Calculations on the (130) surface of BaLaAgTe3 (Cmcm) (ending in Ag over BaTe) with r²SCAN+rVV10 yield a displacement of surface silver atoms away from the middle of the slab of -0.53 Å.